DFT results

[r2SCAN meta-GGA] Si (111) with a CoSi overlayer, with Ga segregated at the interface: interfacial energy = 1.47 J/m²
[r2SCAN+rVV10] P4/mmm TiAlN2(001) [rock salt (100)] on Pnma K2SO4(001): d_min (film–substrate) = 2.44 angstrom, interface dipole = 1.55 eV
[a dielectric-dependent hybrid with spin–orbit coupling] β-Al0.75In0.25GaO3/β-Al0.75Ga1.25O3 on β-Ga2O3(001): band offset CBM(second layer) − CBM(first layer) = 0.207 eV, theoretical band gap E_g of the first layer = 5.496 eV, theoretical band gap E_g of the second layer = 5.714 eV
[r2SCAN with HSE06's opening] SiO2(amorphous)/HfO2(largely crystalline) with a layer of TiO_x (remark: a learned potential made the glass): theoretical slab band-gap energy = 4.282 eV
[r2SCAN meta-GGA] substitutional Ge on the Al or In site at the In0.5Al0.5As/InP(001) heterointerface, 1.43×10¹⁴ per cm²: E(In site, bulk InP) − E(main interface site) = 0.10 eV, energy at the In site in the seventh atomic layer of InP relative to the main interface site = 0.10 eV, energy relative to the main interface site (In site, third atomic layer of InP) = 0.08 eV, ΔE vs. main interface site (In site, InP atomic layer 1) = 0.06 eV, dopant energy on the In lattice site in the second In0.5Al0.5As atomic layer from the interface, relative to the primary interface site = 0.00 eV, dopant energy on the Al lattice site in the second In0.5Al0.5As atomic layer from the interface, relative to the primary interface site = 0.06 eV
[r2SCAN+rVV10] HfN (100) (Fm-3m)/AlN (10-10) (P63mc) stack: d_min (film–substrate) = 2.29 angstrom, interface dipole = -1.28 eV
[a dielectric-dependent hybrid with spin–orbit coupling] interface of Ba0.5Ca0.5Hf0.25Ti0.75O3 with BaTiO3, pseudomorphic on AgNbO3(001) (remark: this method failed a lab check: barrier for electrons): band offset CBM(second layer) − CBM(first layer) = 0.005 eV
[r2SCAN with HSE06 band edges] O-terminated diamond (001) with a Re overlayer (remark: this method failed its lab check): φ_Bn = 3.43 eV, φ_Bp = 1.87 eV
[r2SCAN+rVV10] NdMg2 (111) (Fd-3m)/NiSi2 (110) (Fm-3m) stack: work of separation per unit area = 2.79 J/m², d_min (film–substrate) = 2.59 angstrom, contact potential = -1.44 eV
[r2SCAN+rVV10] Sn (100) in contact with corundum-structured Ga2O3 (11−20): metal–substrate distance = 2.16 angstrom
[r2SCAN meta-GGA] a-Si0.9B0.1O1.42N0.35 on GaN (remark: a learned potential made the glass): density ρ of the insulating film = 2.313 g/cm3, ε_inf (insulator) = 2.412
[r2SCAN with HSE06 band edges] epitaxial HfO2 on Si (001), with 2 added O atoms (remark: this method failed its lab check): band offset VBM(semiconductor) − VBM(insulator) = 3.66 eV, IPE threshold = 1.83 eV
[r2SCAN+rVV10] Cu (111) in contact with Sn-ended SrSnO3 (010) (remark: this method failed a lab check: a work of adhesion's change between two substrates): interface separation energy = 1.66 J/m², adhesion work (no more than twice the surface energy of the metal) = 1.66 J/m², wetting angle θ = 96 °
[r2SCAN+rVV10 with HSE06 band edges] R-3m Bi2Se3(0001) on Pca21 HfO2(100): band offset VBM(film) − VBM(substrate) = 2.35 eV
[r2SCAN+rVV10] AlN (11-20) (P63mc)/Sb2Te3 (0001) (R-3m) stack: work of separation per unit area = 0.47 J/m², d_min (film–substrate) = 2.87 angstrom, interface dipole = 0.45 eV
[r2SCAN+rVV10 with HSE06 band edges] 1L phosphorene in contact with Ir (111) (remark: the sheet didn't stay whole; this method failed a lab check: a barrier's change between two contacts, against spectra): φ_Bn = 0.372 eV, φ_Bp = 1.145 eV
[HSE06 with spin–orbit coupling] interface of AlxGa1−xN (x = 0.1875) with AlxGa1−xN (x = 0.4375), pseudomorphic on GaN(0001): band offset CBM(second layer) − CBM(first layer) = 0.286 eV, theoretical band gap E_g of the first layer = 3.572 eV, theoretical band gap E_g of the second layer = 4.003 eV
[r2SCAN meta-GGA] Ir3Ca in contact with a-ZrO2 (remark: a learned potential made the glass): Φ_m of the separated electrode = 2.757 eV, work of separation W_sep without relaxation = 2.797 J/m²
[r2SCAN meta-GGA] crystalline Hf3TiN4 in contact with a-HfO2, interfacial oxygen 2 nm⁻² (remark: a learned potential made the glass; this method failed its lab check): metal gate effective work function = 3.747 eV
[r2SCAN+rVV10] Fe (110) in contact with NbO (110): interface separation energy = 3.47 J/m², adhesion work (no more than twice the surface energy of the metal) = 3.47 J/m², wetting angle θ = 77 °, metal–substrate distance = 1.84 angstrom
[r2SCAN+rVV10] Cr (110) in contact with TiSi (210): metal–substrate distance = 1.84 angstrom
[HSE06 with spin–orbit coupling] interface of CdxZn1−xO (x = 0.125) with Mg0.125Cd0.1875Zn0.6875O, pseudomorphic on ZnO(10−10) (remark: this method failed a lab check: barrier for holes): band offset VBM(first layer) − VBM(second layer) = 0.091 eV
[r2SCAN with HSE06 band edges] InAlP2 (110) with an ErSb overlayer (remark: this method failed a lab check: a barrier's change between two contacts on one III–V crystal; this method failed a lab check: a barrier's change between two nitrides or other such compounds on Si or Ge; 4f levels left out): φ_Bn = 1.09 eV, φ_Bp = 1.14 eV
[r2SCAN+rVV10] FeCo (110) (Pm-3m)/Nd2O3 (01-11) (P-3m1) stack: d_min (film–substrate) = 1.90 angstrom, interface dipole = 1.90 eV